DFT results

## amorphous In0.65Sn0.35O1.675
r2SCAN meta-GGA results
remark: a learned potential made the glass
dielectric constant κ (static): 15.1